r²SCAN+rVV10 run on bilayer of H-WSeTe (Se-W-Te from the bottom) on H-WSeTe (Te-W-Se from the bottom) in AbA BcB stacking, stacking sequence read from the bottom up, capital letters denote anions (remark: not checked against measurements) finished: sheet density of electrons donated by the lower layer to the upper layer = 2.03 ×10¹² cm⁻²